Formula	Space group	Case	Method	Remark	Result	experimental value
TiMoN2	P-3m1, #164	(10-10) surface, 9.7 Å slab	PET-OMat-S (machine-learned potential)	-	surface energy 1.5 J/m²	-
GeSi3O8	P2/m	neutral Si vacancy (site 1 of 2), 48-atom cell	HSE06	-	net spin moment of the cell 4 μB; largest spin moment on one atom 0.542 μB	-
rhombohedral BiAlO3	R3c, #161	(11-20) surface, 8.0 Å slab	r²SCAN	doubtful: it includes the strain energy of another functional's geometry	surface energy 1.3 J/m²	-
ilmenite-type LiNbO3	-	(0001) surface, 18.9 Å slab	PBEsol	-	ionization energy 6.7 eV	-
SrSi2	P-3m1	(11-20) surface, 7.9 Å film	vdW-DF-cx	-	computed band gap 0.0 eV	bulk SrSi2 (SrSi2 type, P4332): band gap = 0.04 eV (thermal gap from carrier density at 180-300 K, Hall carrier density)
SrCaSi	Pnma	(010) surface, 7.3 Å film	PBE	-	electron affinity 2.8 eV	-
Ag4AuCuSn6	R-3	-	r²SCAN	-	formation energy 0.1 eV per atom	-
VSnSe4	C2/m, #12	-	PBE+D3(BJ)	-	mean spacing of the layers 5.626 Å	-
Bi2Sb4Se3Te6	C2/m	-	PBE+D3(BJ)	-	volume 30 Å³ per atom	-
MnHgTe2	R3m, #160	(11-20) surface, 4.5 Å slab	PBEsol	not the ground state	largest spin moment on one atom 4.152 μB	-
CsSrCl3	Cmcm, #63	-	MACE-MPA-0 (machine-learned potential)	-	volume 36 Å³ per atom	-
NaMgF3	Pm-3m	-	PBEsol	-	computed band gap 5.9 eV	-
PtPdSi2	P21/m	(010) surface, 3.6 Å film	PBEsol	-	mean distance to the nearest neighbour 2.409 Å; distance between the film's outermost nuclei 2.610 Å; shortest distance between two atoms 2.400 Å	-
HfSnO4	-	(010) slab, t_film ≈ 7 Å, surface ∥ parent {100}_tet, Se replacing the outermost O	PBEsol	-	electron affinity 5.2 eV	-
Ni2GeSi	Pmc21	-	PET-OMat-S (machine-learned potential)	-	shear modulus (Hill average) 56.18 GPa; Young's modulus (Hill average) 149.6 GPa	-
NiAl6	R-3m, #166	(11-20) surface, 5.6 Å slab	r²SCAN	-	work function 4.3 eV	-